Q: What does r2SCAN give for the lanthanum nickel germanide La₂Ni₂Ge (space group C2/c, no. 15)?
A: The ρλ along the worst axis is 69.7 ×10⁻¹⁶ Ω m².

Q: What does r2SCAN give for Zr₂CrIr₂CuAl₂ (space group P4̄m2, no. 115)?
A: The ρλ along the worst axis is 48.2 ×10⁻¹⁶ Ω m² and the spin polarization P of the electric current is 100 %.